According to r2SCAN, trigonal Co1 H8 Mg2 Sr1 [P-3m1, #164] has a density of states at the Fermi level of 0.12 per eV per atom and a γ$_{bare}$ of 3.4 mJ/(mol K²).

According to r2SCAN+rVV10, monoclinic Ba8 F1 Rh2 [C2/m, #12] has a density of states at the Fermi level of 0.67 per eV per atom and a γ$_{bare}$ of 17.3 mJ/(mol K²).

At the r2SCAN level, cubic Ag6 Ba12 Ga1 [Im-3, #204] shows a density of states at the Fermi level of 0.71 per eV per atom and a γ$_{bare}$ of 31.9 mJ/(mol K²).

At the r2SCAN level, orthorhombic Ca2 La3 Mg2 [Cmmm, #65] shows a density of states at the Fermi level of 1.04 per eV per atom and a γ$_{bare}$ of 17.08 mJ/(mol K²).

At the r2SCAN level, tetragonal Co2 Si1 Zn1 [P4/mmm, #123] shows a density of states at the Fermi level of 0.29 per eV per atom and a γ$_{bare}$ of 2.76 mJ/(mol K²).

According to r2SCAN+rVV10, Ba4PdAs [P2/m] has a density of states at the Fermi level of 0.34 per eV per atom and a γ$_{bare}$ of 4.86 mJ/(mol K²).

According to r2SCAN, orthorhombic Ni2 Y2 Zr1 [Immm, #71] has a density of states at the Fermi level of 0.94 per eV per atom and a γ$_{bare}$ of 11.00 mJ/(mol K²).

According to r2SCAN+rVV10, tetragonal Ga1 Sr2 [I4/mmm, #139] has a density of states at the Fermi level of 0.43 per eV per atom and a γ$_{bare}$ of 3.06 mJ/(mol K²).

According to r2SCAN, orthorhombic Ag1 Sr4 [Fdd2, #43] has a density of states at the Fermi level of 0.78 per eV per atom and a γ$_{bare}$ of 9.20 mJ/(mol K²).

According to r2SCAN, monoclinic Ca1 La2 Ru1 [C2/m, #12] has a density of states at the Fermi level of 0.62 per eV per atom and a γ$_{bare}$ of 5.88 mJ/(mol K²).

According to r2SCAN+rVV10, orthorhombic Ba3 Ni1 [Cmmm, #65] has a density of states at the Fermi level of 0.74 per eV per atom and a γ$_{bare}$ of 7.00 mJ/(mol K²).

At the r2SCAN level, monoclinic Ba8 Sb1 Sn2 [C2/m, #12] shows a density of states at the Fermi level of 0.29 per eV per atom and a γ$_{bare}$ of 7.6 mJ/(mol K²).